Compound	Space group	Functional	Result
tetragonal Ca₂Ge₂Sn	P4/mbm, No. 127	PBEsol with spin–orbit coupling	ωp (E ∥ a) 4.5 eV; c-axis plasma frequency 3.2 eV
tetragonal AuPdSi₂Y	I-4m2, No. 119	r2SCAN	unscreened plasma energy ħω_pl 5.5 eV; square root of the mean-square Fermi velocity 0.82 ×10⁶ m/s; Allen–Dynes logarithmically averaged phonon energy 16 meV; root-mean-square phonon energy ħω_2 weighted by electron–phonon coupling 22 meV; EPC constant λ × second moment of the phonon energy ⟨ω²⟩ 170 meV²; phonon energy at which the cumulative electron-phonon coupling λ(ω) reaches half its total 14 meV
antiperovskite InNNi₃	-	r2SCAN	unscreened plasma energy ħω_pl 3.0 eV; square root of the mean-square Fermi velocity 0.37 ×10⁶ m/s; density of states at the Fermi level for both spins 0.29 per eV per atom; λep 0.25; λtr 0.22; λtr-weighted median phonon energy 15 meV
VB3	C2/m	r2SCAN	unscreened plasma energy ħω_pl 3.1 eV; square root of the mean-square Fermi velocity 0.38 ×10⁶ m/s; Allen–Dynes logarithmically averaged phonon energy 54 meV; root-mean-square phonon energy ħω_2 weighted by electron–phonon coupling 64 meV; EPC constant λ × second moment of the phonon energy ⟨ω²⟩ 880 meV²; phonon energy at which the cumulative electron-phonon coupling λ(ω) reaches half its total 54 meV
La2IrPt3Al4	P-4m2	PBEsol with spin–orbit coupling	unscreened plasma energy ħω_pl 3.5 eV; square root of the mean-square Fermi velocity 0.38 ×10⁶ m/s; Allen–Dynes logarithmically averaged phonon energy 11 meV; root-mean-square phonon energy ħω_2 weighted by electron–phonon coupling 17 meV; EPC constant λ × second moment of the phonon energy ⟨ω²⟩ 150 meV²; phonon energy at which the cumulative electron-phonon coupling λ(ω) reaches half its total 10 meV
ullmannite-type PdSbS	P213	r2SCAN	unscreened plasma energy ħω_pl 2.4 eV; square root of the mean-square Fermi velocity 0.37 ×10⁶ m/s; density of states at the Fermi level for both spins 0.33 per eV per atom; λep 0.28; λtr 0.27; λtr-weighted median phonon energy 20 meV
BaZnSn	P63/mmc	r2SCAN	unscreened plasma energy ħω_pl 1.5 eV; square root of the mean-square Fermi velocity 0.43 ×10⁶ m/s; density of states at the Fermi level for both spins 0.16 per eV per atom; λep 0.13; λtr 0.17; λtr-weighted median phonon energy 11 meV
C15 YIr2	Fd-3m	r2SCAN	unscreened plasma energy ħω_pl 2.6 eV; square root of the mean-square Fermi velocity 0.30 ×10⁶ m/s; Allen–Dynes logarithmically averaged phonon energy 11 meV; root-mean-square phonon energy ħω_2 weighted by electron–phonon coupling 13 meV; EPC constant λ × second moment of the phonon energy ⟨ω²⟩ 59 meV²; phonon energy at which the cumulative electron-phonon coupling λ(ω) reaches half its total 11 meV
tetragonal Ir₃Si	I4/mcm, No. 140	r2SCAN	unscreened plasma energy ħω_pl 2.6 eV; square root of the mean-square Fermi velocity 0.22 ×10⁶ m/s; Allen–Dynes logarithmically averaged phonon energy 16 meV; root-mean-square phonon energy ħω_2 weighted by electron–phonon coupling 20 meV; EPC constant λ × second moment of the phonon energy ⟨ω²⟩ 190 meV²; phonon energy at which the cumulative electron-phonon coupling λ(ω) reaches half its total 17 meV
tetragonal Al₂BaGe₂	I4/mmm, No. 139	r2SCAN	unscreened plasma energy ħω_pl 2.1 eV; square root of the mean-square Fermi velocity 0.44 ×10⁶ m/s; density of states at the Fermi level for both spins 0.21 per eV per atom; λep 0.35; λtr 0.38; λtr-weighted median phonon energy 13 meV
Sr2FeO4	I4/mmm	PBEsol	ωp for majority-spin electrons 2.6 eV; majority-spin DOS at EF 0.065 per eV per atom; e–ph coupling parameter λ_maj of majority-spin electrons 0.43; λtr (majority spin) 0.76; ωp for minority-spin electrons 1.4 eV; minority-spin electronic density of states N_↓(EF) 0.37 per eV per atom
half-Heusler MgPtSb	F-43m	PBEsol with spin–orbit coupling	unscreened plasma energy ħω_pl 5.7 eV; square root of the mean-square Fermi velocity 0.80 ×10⁶ m/s; density of states at the Fermi level for both spins 0.40 per eV per atom; λep 0.36; λtr 0.36; λtr-weighted median phonon energy 12 meV
orthorhombic HfOTi₂	Cmmm, No. 65	PBEsol with spin–orbit coupling	ωp (E ∥ a) 4.1 eV; Drude plasma frequency along b 3.5 eV; c-axis plasma frequency 3.1 eV
tetragonal BiLaS	P4/nmm, No. 129	r2SCAN	unscreened plasma energy ħω_pl 5.1 eV; square root of the mean-square Fermi velocity 1.49 ×10⁶ m/s; Allen–Dynes logarithmically averaged phonon energy 10 meV; root-mean-square phonon energy ħω_2 weighted by electron–phonon coupling 13 meV; EPC constant λ × second moment of the phonon energy ⟨ω²⟩ 39 meV²; phonon energy at which the cumulative electron-phonon coupling λ(ω) reaches half its total 12 meV
hexagonal RhSnTh	P-62m, No. 189	PBEsol with spin–orbit coupling	unscreened plasma energy ħω_pl 2.1 eV; square root of the mean-square Fermi velocity 0.39 ×10⁶ m/s; Allen–Dynes logarithmically averaged phonon energy 10 meV; root-mean-square phonon energy ħω_2 weighted by electron–phonon coupling 12 meV; EPC constant λ × second moment of the phonon energy ⟨ω²⟩ 22 meV²; phonon energy at which the cumulative electron-phonon coupling λ(ω) reaches half its total 10 meV
Nb2CS MAX phase	P63/mmc	r2SCAN	unscreened plasma energy ħω_pl 4.9 eV; square root of the mean-square Fermi velocity 0.53 ×10⁶ m/s; Allen–Dynes logarithmically averaged phonon energy 20 meV; root-mean-square phonon energy ħω_2 weighted by electron–phonon coupling 28 meV; EPC constant λ × second moment of the phonon energy ⟨ω²⟩ 710 meV²; phonon energy at which the cumulative electron-phonon coupling λ(ω) reaches half its total 17 meV